With r2SCAN+D3(BJ)-ATM, we obtain for a V_Si× center (site 3 of 3) in Nb₃Ti₃Si₄ (#38) (30-atom simulation cell) an electronic density of states near the Fermi level (within about 0.4 eV) of 0.529 states/eV per atom. With r2SCAN+SOC, we obtain for a Cu_Mg center (next to 1 Mg, 3 Ru and 12 Zn) in Zn₈RuMg₃ (#156) (site fraction 1/9) an electronic density of states near the Fermi level (within about 0.4 eV) of 0.225 states/eV per atom. Calculations on Pd₄Ca₃SrP₄ (#25) with r2SCAN yield an electronic density of states near the Fermi level (within about 0.4 eV) of 0.399 states/eV per atom, a VRH Poisson's ratio of 0.319, a longitudinal wave velocity of the polycrystalline aggregate of 5.067 km/s, a transverse acoustic velocity vT in polycrystalline form of 2.611 km/s and a Debye temperature (elastic) of 318.4 K. With HSE12s, we obtain for vanadium on the Cr site in Mn₃CrMo₂ (#166) (site fraction 1/4) (remark: doubtful: the cell isn't fully relaxed) an electronic density of states near the Fermi level (within about 0.4 eV) of 0.597 states/eV per atom.